Within r²SCAN+rVV10 with HSE06 band edges, the point defect Li_Zn in CdZnSe2 (Cm) (site 2a at 0.75 0 0.24, in the growth that favours it most) is found to have an energy of formation for net charge +1 with the electron chemical potential at the VBM of 1.47 eV, an energy of formation for net charge 0 with the electron chemical potential at the VBM of 1.06 eV and an energy of formation for net charge -1 with the electron chemical potential at the VBM of 1.12 eV.